{"compound": "an adlayer of OH on Si-terminated C49-TiSi2(021) (axes a < c < b)", "system": "1.36 nm² cell", "method": "r2SCAN+rVV10//rev-vdW-DF2", "remark": "not checked against measurements; the surface itself rearranges; lies above a mixture of thinner and denser layers in rev-vdW-DF2", "average formation energy per adsorbed species at 14.7 per square nanometre, relative to H2O and H2 in the gas phase [eV]": -1.18}
{"compound": "an adlayer of EtCp on Ru(10-15)", "system": "1.69 nm² cell", "method": "r2SCAN+rVV10//rev-vdW-DF2", "remark": "not checked against measurements; a forced packing, past saturation", "average formation energy per adsorbed species at 4.7 per square nanometre, relative to CH4 and H2 in the gas phase [eV]": 6.76}